hexagonal Ta2Co3Si (tantalum cobalt silicide) (No. 194) by r2SCAN meta-GGA → real relative permittivity (n² − k²) at 633 nm 4.1, imaginary permittivity ε″ at 633 nm 21
La2Cu2Ga3 (C2/m) by r2SCAN meta-GGA → real relative permittivity (n² − k²) at 633 nm -2.1, imaginary permittivity ε″ at 633 nm 21
HfAu5 (Cmmm) by r2SCAN meta-GGA → real relative permittivity (n² − k²) at 633 nm -0.86, imaginary permittivity ε″ at 633 nm 13
Sc5Ga3 (P63/mcm) by r2SCAN meta-GGA → real relative permittivity (n² − k²) at 633 nm -5.9, imaginary permittivity ε″ at 633 nm 16
rhombohedral Ba2IrGa intermetallic (No. 160) by r2SCAN+rVV10 → real relative permittivity (n² − k²) at 633 nm -0.09, imaginary permittivity ε″ at 633 nm 11
cubic Rh2TiIn intermetallic (No. 225) by r2SCAN meta-GGA → real relative permittivity (n² − k²) at 633 nm 10, imaginary permittivity ε″ at 633 nm 19
tetragonal ordered MgHf0.5Zr4.5 (No. 123) by r2SCAN meta-GGA → real relative permittivity (n² − k²) at 633 nm -6.0, imaginary permittivity ε″ at 633 nm 21
monoclinic InSb2Se (No. 8) by r2SCAN+rVV10 → real relative permittivity (n² − k²) at 633 nm 7.3, imaginary permittivity ε″ at 633 nm 28